Calculated properties

crystal & system & theory & D(E) averaged from about 0.2 eV below to about 0.2 eV above EF [states/eV per atom] \\
\hline
Mo2GaC MAX phase & (0001) plane strained biaxially by -0.75% & WC & 0.560 \\